Calculated properties

At the DFT-r2SCAN level, the ordered HfAs0.5P0.5(11-20) surface (space group R3m, #160) (d_slab = 9.1 Å) shows an average DOS within approximately ±0.2 eV of the Fermi level of 0.411 states/eV per atom. According to r2SCAN+SOC, the Pd2La2Mg3(100) surface (space group C2/m, #12) (d_slab = 14.4 Å) has an average DOS within approximately ±0.2 eV of the Fermi level of 0.657 states/eV per atom.